DFT results

CuPtCo₅ (I4mm) (strained +0.75% in shear between [110] and [001]) was studied in CHGNet 0.3.0 (machine-learned potential), where its strain energy equals 0.195 meV per atom and its shear stress τ equals 0.699 GPa. Sr4MgO5 (I4/m) was studied in PBEsol, where its second-order elastic constant C13 equals 50.81 GPa, its second-order elastic constant C33 equals 184.0 GPa, its second-order elastic constant C44 equals 56.73 GPa, its polycrystalline Poisson's ratio ν (Hill average) equals 0.240, its longitudinal wave velocity of the polycrystalline aggregate equals 6.072 km s⁻¹ and its transverse sound velocity vt of the polycrystalline aggregate equals 3.550 km s⁻¹.